Simulation summary

formula & symmetry & theory & result \\
\hline
silver cobalt fluoride (Ag$_3$CoF$_6$) & P2$_1$/c, #14 & HSE & calculated band gap 2.55 eV \\
zinc neptunium oxide (ZnNpO$_4$) & Cmmm, #65 & r²SCAN+U & mean Bader basin volume (Zn) 9.1 Å³; mean Bader basin volume (Np) 14.2 Å³; mean Bader basin volume (O) 12.7 Å³ \\
lanthanum palladium silicide (La$_2$Pd$_3$Si$_2$) & C2/m, #12 & r²SCAN & nearest neighbours (Pd–Si) 2.48 Å; nearest neighbours (La–Si) 3.10 Å \\
Mg$_8$Sn intermetallic & I4/mmm, #139 & r²SCAN & shear modulus 21.7 GPa; Young's modulus 55.6 GPa; Poisson ratio 0.28; density 2.56 g/cm³; hydrostatic bulk modulus 42.3 GPa; universal anisotropy index 0.09 \\
lithium silver ruthenium bromide (LiAgRuBr$_6$) & P$\bar{3}$1c, #163 & r²SCAN+rVV10 & electrons per atom (filled shells, Ag 4d) 9.8; band centre from the Fermi level (filled shells, Ag 4d) -2.94 eV; electrons per atom (filled shells, Ru 4d) 6.6; band centre from the Fermi level (filled shells, Ru 4d) -3.07 eV; electrons per atom (filled shells, Br 4p) 5.4; band centre from the Fermi level (filled shells, Br 4p) -2.79 eV \\
yttrium palladium indium germanide (Y$_4$Pd$_2$InGe$_4$) & C2/m, #12 & r²SCAN & field gradient Vzz (Pd) 1.70 ×10²¹ V/m²; field gradient's asymmetry (Pd) 0.25; quadrupole coupling size (Pd) 27.2 MHz; highest NQR line (Pd) 8.05 MHz; field gradient Vzz (In) -6.71 ×10²¹ V/m²; field gradient's asymmetry (In) 0.49 \\
C$_6$H$_2$O$_2$N$_2$Cl$_2$ & P$\bar{1}$, #2 & r²SCAN+rVV10 & electron mass (at 10° from [111]) 1.6 m_e; electron mass (at 27° from [10−1]) 3.2 m_e; electron mass (at 15° from [1−11]) 6.6 m_e \\
Ir4CuAl5 & P4/mmm & r²SCAN & interband ε2 (3 eV) 11; interband ε2 (5 eV) 8.0 \\
Mg3GaAl & Immm & r²SCAN & quadrupole coupling size (Al) 3.71 MHz; highest NQR line (Al) 1.09 MHz \\
ZnTiAs$_2$O$_6$ & Pm, #6 & r²SCAN & distance to the next valence band 0.32 eV \\
Ca3Ni3Cu & Cmcm & r²SCAN & states at the Fermi level per eV per atom of its element (Ca 3d) 0.30; states at the Fermi level per eV per atom of its element (Ni 3d) 0.73; states at the Fermi level per eV per atom of its element (Cu 3d) 0.16 \\
rubidium thallium calcium chloride (Rb$_3$Tl$_3$CaCl$_8$) & R$\bar{3}$m, #166 & r²SCAN+rVV10 & energy of formation -1.94 eV per atom \\
tetragonal RbK2TaSe4 & I-42m, tetragonal & r²SCAN+rVV10 shifted to the HSE06 gap & onset of direct absorption at 1 per μm 2.84 eV; calculated onset above band gap 0.04 eV; onset of direct absorption at 10 per μm 3.20 eV; direct absorption at 589 nm 0.00 per μm; efficiency of an ideal solar cell 0.5 μm thick by direct absorption 6.5 % \\
Fe$_3$(SO$_4$)$_4$·2H$_2$O & P2$_1$/c, #14 & r²SCAN+U & shear modulus 38.6 GPa; Young's modulus 94.3 GPa; Poisson ratio 0.22; density 3.14 g/cm³; hydrostatic bulk modulus 54.2 GPa; universal anisotropy index 0.27 \\
GeBrF & P2$_1$/m, #11 & r²SCAN+rVV10 & nearest neighbours (Ge–F) 1.98 Å; nearest neighbours (Ge–Br) 2.48 Å \\
radium strontium tantalum oxide (RaSrTa$_2$O$_7$) & Immm, #71 & r²SCAN shifted to the HSE06 gap & onset of direct absorption at 1 per μm 4.78 eV; calculated onset above band gap 1.05 eV; onset of direct absorption at 10 per μm 5.01 eV; direct absorption at 589 nm 0.00 per μm; efficiency of an ideal solar cell 0.5 μm thick by direct absorption 0.0 % \\